Simulation summary

barium manganese tetrafluoride (0 1 0) [No. 36], d_slab = 15.1 Å by LDA+U (remark: not the ground state; doubtful: it includes the strain energy of another functional's geometry) → E_surf 0.50 J/m²
intermetallic MgLa2Co2 (0 1 0) [No. 71], d_slab = 11.4 Å by r²SCAN+rVV10 → workfunction 3.44 eV
intermetallic Ag3Zn3In (0001) [No. 176], d_slab = 4.6 Å by DFT (PBEsol) → calculated E_g 0.00 eV
barium copper fluoride Ba2CuF6 [No. 64], neutral Cu monovacancy (V_{Cu}), supercell size: 36 atoms by HSE06 hybrid DFT → calculated largest energy gap near the Fermi level 2.516 eV, calculated electronic gap between occupied and empty levels 0.779 eV, total spin moment m_s of the cell 3 Bohr magnetons, highest spin magnetic moment among all atomic sites 1.201 Bohr magnetons
MgB [R-3m], (11-20) surface, 4.7 Å film by DFT-LDA → workfunction 3.96 eV
Mg2TeCl2 [No. 166] by MACE-MPA-0+D3(BJ) (machine-learned potential) → bulk modulus B_0 18 GPa
intermetallic ScZrRuFe (1 1 0) [No. 216], d_slab = 11.1 Å by HSE03 → net magnetization 0.46 Bohr magnetons per atom
lanthanum zinc silicide LaZnSi [No. 187], (11-20) surface, d_slab = 10.4 Å by HSE06 hybrid DFT (remark: doubtful: it includes the strain energy of another functional's geometry) → E_surf 1.34 J/m²